DFT results

Hf3TaRu2 intermetallic (P4/mmm, no. 123) / r2SCAN-L / density of states N(E) averaged over approximately EF ± 0.4 eV 0.633 states/eV per atom